DFT results

1. FrKAgAuTe₂ [P3m1], superlattice with 1/1 periodicity: MS-B86bl formation enthalpy -0.7 eV/atom
2. HfSnPb [C2/m], superlattice with 2/2 periodicity: r2SCAN formation enthalpy -0.1 eV/atom
3. NbNi2 [Immm]: rMS-RPBEl (remark: doubtful: it includes the strain energy of another functional's geometry) formation enthalpy -0.2 eV/atom
4. U₂SbAsSe₂ [P4̄m2], superlattice with 1/1 periodicity: PBEsol formation enthalpy -0.8 eV/atom
5. KNaIn₂As₂ [P2₁/m], superlattice with 2/2 periodicity: PBEsol formation enthalpy -0.4 eV/atom
6. Zr8NiPtAl2 [P422]: HSE06 formation enthalpy -0.4 eV/atom
7. Os₈AlGa [P4/m], superlattice with 1/1 periodicity: optB86b-vdW (remark: doubtful: it includes the strain energy of another functional's geometry) formation enthalpy 0.1 eV/atom
8. MoNi₃ [Pm3̄m]: HSE06 (remark: doubtful: it includes the strain energy of another functional's geometry) formation enthalpy 0.2 eV/atom
9. Sc₈FeRuCo₂ [P2₁2₁2], superlattice with 2/2 periodicity: OFR2 (remark: doubtful: it includes the strain energy of another functional's geometry) formation enthalpy -0.2 eV/atom
10. MoWO₆ [P3], superlattice with 1/1 periodicity: LDA (remark: doubtful: it includes the strain energy of another functional's geometry) formation enthalpy -2.4 eV/atom
11. CuAgSc₂S₄ [I4̄], superlattice with 1/1 periodicity: rVV10 formation enthalpy -1.3 eV/atom
12. BaSrCu₂Si₄ [Amm2], superlattice with 1/1 periodicity: SCAN+rVV10 (remark: doubtful: it includes the strain energy of another functional's geometry) formation enthalpy -0.3 eV/atom